DFT results

trigonal Ge7C in No. 156
functional: rev-vdW-DF2
density of states within about 0.4 eV of the Fermi level: 0.136 states/eV per atom

Ti4VCrC4 in P-1
functional: DFT (r2SCAN)
density of states within about 0.4 eV of the Fermi level: 0.517 states/eV per atom

hexagonal TaWTe4 in No. 187
functional: rev-vdW-DF2
remark: doubtful: the average over energy may be far from the value at the Fermi level itself, and can even change the other way
density of states within about 0.4 eV of the Fermi level: 0.451 states/eV per atom

trigonal Sr3Nb2TiO9 in No. 164
functional: DFT-PBE
density of states within about 0.4 eV of the Fermi level: 0.217 states/eV per atom

orthorhombic Mg2CuZnO4 in No. 47
functional: PBE+U
density of states within about 0.4 eV of the Fermi level: 0.271 states/eV per atom

trigonal SnSi7 in No. 156
functional: DFT (r2SCAN)
density of states within about 0.4 eV of the Fermi level: 0.066 states/eV per atom

Zr3Ta2C5 in C2/m, Na substituting for Zr (site 2 of 2), 1 in 9
functional: DFT (r2SCAN)
density of states within about 0.4 eV of the Fermi level: 0.188 states/eV per atom

PtSiCSn in R3m, As substituting for Sn (3-fold site), 25% As
functional: rev-vdW-DF2
density of states within about 0.4 eV of the Fermi level: 0.250 states/eV per atom

orthorhombic CuAl4 in No. 71
functional: DFT-PBEsol
density of states within about 0.4 eV of the Fermi level: 0.402 states/eV per atom

monoclinic ReWMoO9 in No. 10
functional: revPBE
density of states within about 0.4 eV of the Fermi level: 0.135 states/eV per atom

trigonal Sn4SiGe3 in No. 156, neutral Li at an interstitial site (Li_i), 32-atom simulation cell
functional: RPBE
density of states within about 0.4 eV of the Fermi level: 0.161 states/eV per atom

trigonal GeSiCSn in No. 156
functional: DFT-PBE
density of states within about 0.4 eV of the Fermi level: 0.083 states/eV per atom

monoclinic WMoSi4 in No. 12, neutral W monovacancy (VW), 36-atom simulation cell
functional: DFT-PBEsol
density of states within about 0.4 eV of the Fermi level: 0.130 states/eV per atom

rhombohedral PtTe in No. 166, neutral N at an interstitial site (N_i), 28-atom simulation cell
functional: DFT (LDA)
density of states within about 0.4 eV of the Fermi level: 0.470 states/eV per atom

trigonal Ti3CN2 in No. 164, neutral Ti monovacancy (VTi) (next to 6 N), 24-atom simulation cell
functional: DFT (r2SCAN)
density of states within about 0.4 eV of the Fermi level: 0.233 states/eV per atom

monoclinic HfZr2Ti2N5 in No. 8, B-for-N substitution (BN) (next to 1 Hf, 1 Ti and 4 Zr), substitution level 1/15
functional: DFT (r2SCAN)
density of states within about 0.4 eV of the Fermi level: 0.356 states/eV per atom

tetragonal spinel NiCr2O4, Au-for-Ni substitution (AuNi), substitution level 1/4
functional: DFT-PBEsol
density of states within about 0.4 eV of the Fermi level: 0.477 states/eV per atom
spin polarisation near the Fermi level: 98.44 %
net spin moment of the cell: 17 μB
largest spin moment on one atom: 2.654 μB

trigonal MgCd in No. 156, neutral Cd monovacancy (VCd) (site 3 of 3), 24-atom simulation cell
functional: PW91
density of states within about 0.4 eV of the Fermi level: 0.395 states/eV per atom

cubic YB6 in No. 221, neutral B interstitial (B_i), 28-atom simulation cell
functional: SCAN
density of states within about 0.4 eV of the Fermi level: 0.092 states/eV per atom

trigonal Pt2Al3 in No. 164
functional: DFT-PBE
density of states within about 0.4 eV of the Fermi level: 0.191 states/eV per atom

double perovskite Ba2MnMoO6
functional: DFT (r2SCAN)
remark: doubtful
density of states within about 0.4 eV of the Fermi level: 0.103 states/eV per atom

cubic LiPdAl2 in No. 225
functional: DFT-PBEsol
density of states within about 0.4 eV of the Fermi level: 0.214 states/eV per atom

tetragonal KMn2As2 in No. 139
functional: DFT-PBE
remark: doubtful
density of states within about 0.4 eV of the Fermi level: 0.572 states/eV per atom

cubic Si4Ge3C in No. 215, Al-for-Si substitution (AlSi), substitution level 1/16
functional: SCAN
remark: doubtful
density of states within about 0.4 eV of the Fermi level: 0.148 states/eV per atom

C54 TiSi2, Nb-for-Ti substitution (NbTi), 25% Nb doping
functional: DFT-PBEsol
density of states within about 0.4 eV of the Fermi level: 0.285 states/eV per atom

rhombohedral Ta2VB6 in No. 166, Mo-for-vanadium substitution (Mo_V), substitution level 1/4
functional: AM05
density of states within about 0.4 eV of the Fermi level: 0.405 states/eV per atom

hexagonal LiMg7 in No. 187, Ag-for-Mg substitution (AgMg) (site 1 of 4), substitution level 1/28
functional: DFT-PBEsol
density of states within about 0.4 eV of the Fermi level: 0.389 states/eV per atom

tetragonal ScNi2Si2 in No. 139
functional: DFT (r2SCAN)
remark: doubtful: the average over energy may be far from the value at the Fermi level itself, and can even change the other way
density of states within about 0.4 eV of the Fermi level: 0.608 states/eV per atom

VSe, (11-20)-cut slab, with a thickness of about 7 Å
functional: DFT (r2SCAN)
remark: not the ground state
density of states within about 0.4 eV of the Fermi level: 0.652 states/eV per atom
spin polarisation near the Fermi level: 51.20 %
largest spin moment on one atom: 2.541 μB

monoclinic Sc3Au3Ga8 in No. 12
functional: DFT (LDA)
density of states within about 0.4 eV of the Fermi level: 0.432 states/eV per atom

monoclinic TaW3GeSi7 in No. 8, neutral W monovacancy (VW) (site 1 of 3), 36-atom simulation cell
functional: DFT-PBE
density of states within about 0.4 eV of the Fermi level: 0.244 states/eV per atom

hexagonal RhRu3 in No. 187
functional: LAK
density of states within about 0.4 eV of the Fermi level: 0.858 states/eV per atom